{"formula": "Ca3Ni2Si4O14", "sg": "C2/c", "xc": "r²SCAN+U", "magnetic moment [μB/atom]": 0.09}
{"formula": "RbBaUSe4", "sg": "I4mm", "xc": "r²SCAN+rVV10", "ΔE_hull [meV/atom]": 39, "cohesive energy Ec [eV/atom]": 4.53, "density [g/cm^3]": 5.34, "DFT+SOC formation energy [eV/atom]": -1.705}
{"formula": "Sc2Pt3Zn2", "sg": "C2/m", "xc": "DFT-r2SCAN", "L* (CIELAB colour)": 79, "a* (CIELAB colour)": -1, "color parameter b*": 13, "CIE 1976 a,b chroma": 13}
{"formula": "ScRuIrIn", "sg": "Pmmm", "xc": "DFT-r2SCAN", "Drude plasma energy ħΩ_p [eV]": 5.01, "root-mean-square Fermi velocity [×10⁵ m/s]": 6.13, "bulk resistivity × electron mean free path [×10⁻¹⁶ Ω m²]": 12.2, "min. plasma freq. [eV]": 4.78, "ħω_p (max) [eV]": 5.32, "ρλ product along the best axis [×10⁻¹⁶ Ω m²]": 10.7}
{"formula": "Mn2Ga5", "sg": "P4/mbm", "xc": "DFT-r2SCAN", "L* (CIELAB colour)": 80, "a* (CIELAB colour)": 0.00, "color parameter b*": 7, "CIE 1976 a,b chroma": 7}
{"formula": "Yb3Os2O10", "sg": "C2/m", "xc": "DFT-HSE06", "calculated Eg (direct) [eV]": 1.01}
{"formula": "C6H4CdNO5P", "sg": "P21/c", "xc": "r²SCAN+rVV10", "average Bader volume per N atom [Å³]": 13.8, "average Bader volume per H atom [Å³]": 4.6, "average Bader volume per Cd atom [Å³]": 14.7, "average Bader volume per C atom [Å³]": 9.8, "average Bader volume per P atom [Å³]": 3.3, "average Bader volume per O atom [Å³]": 16.4}
{"formula": "Ti4AgAu", "sg": "P4/mmm", "xc": "DFT-r2SCAN", "3d orbital population per Ti atom (occupied states)": 2.9, "normalized first moment of the occupied Ti 3d projected density of states about EF [eV]": -1.41, "4d orbital population per Ag atom (occupied states)": 9.7, "normalized first moment of the occupied Ag 4d projected density of states about EF [eV]": -5.42, "5d orbital population per Au atom (occupied states)": 9.6, "normalized first moment of the occupied Au 5d projected density of states about EF [eV]": -5.40}
{"formula": "Ba2La2Cu2Ti2O11", "sg": "P4/mmm", "xc": "DFT-r2SCAN", "effective mass of electrons [m_0]": 0.99}
{"formula": "Mg6ZnSn", "sg": "Amm2", "xc": "DFT-r2SCAN", "ΔHf [eV/atom]": -0.02}
{"formula": "NiMoO4·H2O", "sg": "C2/c", "xc": "r²SCAN+U", "ΔE_hull [meV/atom]": 7, "density [g/cm^3]": 3.79}
{"formula": "HfCl3 (hafnium trichloride)", "sg": "P63/mcm", "xc": "r²SCAN+rVV10", "Drude plasma energy ħΩ_p [eV]": 3.16, "root-mean-square Fermi velocity [×10⁵ m/s]": 7.16, "bulk resistivity × electron mean free path [×10⁻¹⁶ Ω m²]": 58.6, "min. plasma freq. [eV]": 0.36, "ħω_p (max) [eV]": 5.44, "ρλ product along the best axis [×10⁻¹⁶ Ω m²]": 21.7}